Compound & System & Functional & Length of the new silicon–fluorine bond in the reaction product [Å] & Length of the new oxygen–nitrogen bond in the reaction product [Å] \\
\hline
OH-terminated α-quartz SiO$_2$(0001) (geminal silanols, 9.7 OH/nm²) & etch step (*O)2SiF2 + FNO(g) → (*O)SiF3 + *ONO (FNO breaking the Si-O back bond), 1.44 nm² cell & r²SCAN+rVV10 & 1.58 & 1.53 \\